Calculated properties

Crystal; Symmetry; Theory; Result
triclinic Ag1 O3 Se1; P-1; r²SCAN+rVV10; "field gradient Vzz (Ag) 9.39 ×10²¹ V/m²; field gradient's asymmetry (Ag) 0.72; field gradient Vzz (Se) -35.1 ×10²¹ V/m²; field gradient's asymmetry (Se) 0.17"
Sr3NiScO6; C2/c; r²SCAN+U; "field gradient Vzz (Ni) -6.63 ×10²¹ V/m²; field gradient's asymmetry (Ni) 0.36; quadrupole coupling size (Ni) 26.0 MHz; highest NQR line (Ni) 13.3 MHz; field gradient Vzz (Sc) -6.25 ×10²¹ V/m²; field gradient's asymmetry (Sc) 0.22"
orthorhombic Ca6 Mg6 Sr1; Immm; r²SCAN; "field gradient Vzz (Sr) -0.95 ×10²¹ V/m²; field gradient's asymmetry (Sr) 0.36; quadrupole coupling size (Sr) 6.99 MHz; highest NQR line (Sr) 1.15 MHz"
hexagonal Al1 Nb1 Ni6; P-6m2; r²SCAN; "field gradient Vzz (Nb) -2.91 ×10²¹ V/m²; field gradient's asymmetry (Nb) 0.00; quadrupole coupling size (Nb) 22.5 MHz; highest NQR line (Nb) 3.76 MHz; field gradient Vzz (Al) -0.13 ×10²¹ V/m²; field gradient's asymmetry (Al) 0.00"
rhombohedral Mn1 Ni3 Se8; R-3m; r²SCAN+rVV10; "field gradient Vzz (Ni) 1.05 ×10²¹ V/m²; field gradient's asymmetry (Ni) 0.80; quadrupole coupling size (Ni) 4.10 MHz; highest NQR line (Ni) 2.25 MHz; field gradient Vzz (Mn) 1.19 ×10²¹ V/m²; field gradient's asymmetry (Mn) 0.09"
rhombohedral K1 Li6 O6 Rh1; R-3m; r²SCAN; "field gradient Vzz (K) -2.42 ×10²¹ V/m²; field gradient's asymmetry (K) 0.00; quadrupole coupling size (K) 3.53 MHz; highest NQR line (K) 1.77 MHz; field gradient Vzz (Li) 0.20 ×10²¹ V/m²; field gradient's asymmetry (Li) 0.32"
Tl4WO5; I4/m; r²SCAN; "field gradient Vzz (Tl) 8.72 ×10²¹ V/m²; field gradient's asymmetry (Tl) 0.40; field gradient Vzz (W) 24.2 ×10²¹ V/m²; field gradient's asymmetry (W) 0.00"
BaCa8; I4/mmm; r²SCAN; "field gradient Vzz (Ba) -1.33 ×10²¹ V/m²; field gradient's asymmetry (Ba) 0.00; quadrupole coupling size (Ba) 7.56 MHz; highest NQR line (Ba) 3.78 MHz"
La2Pt3; Fdd2; r²SCAN; "field gradient Vzz (La) 6.13 ×10²¹ V/m²; field gradient's asymmetry (La) 0.32; quadrupole coupling size (La) 30.5 MHz; highest NQR line (La) 6.47 MHz"
triclinic As2 K2 Se6 U1; P-1; r²SCAN+rVV10; "field gradient Vzz (K) -1.54 ×10²¹ V/m²; field gradient's asymmetry (K) 0.68; quadrupole coupling size (K) 2.24 MHz; highest NQR line (K) 1.20 MHz; field gradient Vzz (As) -10.3 ×10²¹ V/m²; field gradient's asymmetry (As) 0.26"
triclinic C9H12ClCuN5O6; P-1; r²SCAN+rVV10; "field gradient Vzz (Cl) 34.4 ×10²¹ V/m²; field gradient's asymmetry (Cl) 0.20; quadrupole coupling size (Cl) 67.9 MHz; highest NQR line (Cl) 34.2 MHz"
La2YAl2; P4/mbm; r²SCAN; "field gradient Vzz (La) 11.5 ×10²¹ V/m²; field gradient's asymmetry (La) 0.08; quadrupole coupling size (La) 57.1 MHz; highest NQR line (La) 12.2 MHz; field gradient Vzz (Y) 7.11 ×10²¹ V/m²; field gradient's asymmetry (Y) 0.00"
rhombohedral K4 Np3 Se8 Y1; R-3m; r²SCAN+rVV10; "field gradient Vzz (Y) 0.96 ×10²¹ V/m²; field gradient's asymmetry (Y) 0.00"
trigonal Mo1 S4 Ta2 Te2; P3m1; r²SCAN+rVV10; "field gradient Vzz (Mo) -4.32 ×10²¹ V/m²; field gradient's asymmetry (Mo) 0.00; quadrupole coupling size (Mo) 2.30 MHz; highest NQR line (Mo) 0.690 MHz"
tetragonal Ag4 Ti1; I4/m; r²SCAN; "field gradient Vzz (Ti) -0.12 ×10²¹ V/m²; field gradient's asymmetry (Ti) 0.00; quadrupole coupling size (Ti) 0.726 MHz; highest NQR line (Ti) 0.156 MHz; field gradient Vzz (Ag) -3.00 ×10²¹ V/m²; field gradient's asymmetry (Ag) 0.12"
hexagonal Ag1 Nd1 Pb1; P6_3mc; r²SCAN; "field gradient Vzz (Ag) 2.32 ×10²¹ V/m²; field gradient's asymmetry (Ag) 0.00; field gradient Vzz (Pb) 13.3 ×10²¹ V/m²; field gradient's asymmetry (Pb) 0.00"
Rb2SnTe3O12; R-3m; r²SCAN; "field gradient Vzz (Te) -17.4 ×10²¹ V/m²; field gradient's asymmetry (Te) 0.26"
orthorhombic Ga2 La3 Rh1; Pnma; r²SCAN; "field gradient Vzz (Rh) -15.5 ×10²¹ V/m²; field gradient's asymmetry (Rh) 0.76"
cubic Cu6 O8 Zn1; Fm-3m; r²SCAN; "field gradient Vzz (Cu) 1.72 ×10²¹ V/m²; field gradient's asymmetry (Cu) 0.08; quadrupole coupling size (Cu) 9.17 MHz; highest NQR line (Cu) 4.59 MHz; field gradient Vzz (Zn) 1.11 ×10²¹ V/m²; field gradient's asymmetry (Zn) 0.30"
orthorhombic Ga1 Pd3 Sn2; Cmcm; r²SCAN; "field gradient Vzz (Ga) -4.49 ×10²¹ V/m²; field gradient's asymmetry (Ga) 0.01; quadrupole coupling size (Ga) 18.6 MHz; highest NQR line (Ga) 9.29 MHz; field gradient Vzz (Sn) -7.06 ×10²¹ V/m²; field gradient's asymmetry (Sn) 0.80"
trigonal Pd2 Sb2 Sr1 Zr1; P-3m1; r²SCAN; "field gradient Vzz (Sb) -4.03 ×10²¹ V/m²; field gradient's asymmetry (Sb) 0.00; quadrupole coupling size (Sb) 52.9 MHz; highest NQR line (Sb) 15.9 MHz"
monoclinic Al2 Au1 Cu8; C2/m; r²SCAN; "field gradient Vzz (Al) -0.40 ×10²¹ V/m²; field gradient's asymmetry (Al) 0.18; quadrupole coupling size (Al) 1.43 MHz; highest NQR line (Al) 0.426 MHz"
Ti6RhSe2; P-62m; r²SCAN; "field gradient Vzz (Rh) 16.0 ×10²¹ V/m²; field gradient's asymmetry (Rh) 0.00; field gradient Vzz (Se) -4.01 ×10²¹ V/m²; field gradient's asymmetry (Se) 0.00"
tetragonal Ag1 Ru4 Y5; P4/mmm; r²SCAN; "field gradient Vzz (Ag) -4.54 ×10²¹ V/m²; field gradient's asymmetry (Ag) 0.00"